Simulation summary

At the rVV10 level, Ge2TiF8 in C2/m shows a formation energy of -2.81 eV/atom.
According to DFT (r2SCAN), Na2In2OSe3 in C2 (remark: doubtful) has a hole mass (harmonic mean over directions) of 0.666 m_e.
According to mBEEF, LiCaZnF6 in P312 has a formation energy of -2.91 eV/atom.
According to DFT (LDA), NaAg3ZrSe4 in P-43m has a mean electron effective mass of 0.24 m_e.
According to PET-OMat-S (machine-learned potential), TiRhCuSn in F-43m has a formation energy of -0.44 eV/atom.
According to SevenNet-0 (machine-learned potential), CuGaAl in F-43m has a longitudinal speed of sound in a polycrystal of 4.646 km/s, a transverse speed of sound in a polycrystal of 1.933 km/s and an elastic Debye temperature of 258.3 K.
At the DFT (r2SCAN) level, La4ZrPb3O4 in I4mm shows a volume of 24.5 Å³/atom.
At the DFT (r2SCAN) level, CaInGe in P3m1 shows a volume of 26.0 Å³/atom.
According to DFT (r2SCAN), KZn4P2As in P4/mmm has a hole mass (harmonic mean over directions) of 0.566 m_e.
According to DFT (PBEsol), MgCdSe2 in Pmn21 has a volume of 25.0 Å³/atom.
At the MACE-MPA-0 (machine-learned potential) level, Cd2Zn2SSe3 in P3m1 shows a shear modulus (Hill average) of 18.23 GPa, a Young's modulus (Hill average) of 48.71 GPa, an elastic constant C11 of 74.28 GPa, an elastic constant C12 of 39.41 GPa, an elastic constant C13 of 30.28 GPa and an elastic constant C33 of 97.26 GPa.
At the rSCAN level, NaCaP in P4/nmm shows a mean electron effective mass of 0.27 m_e.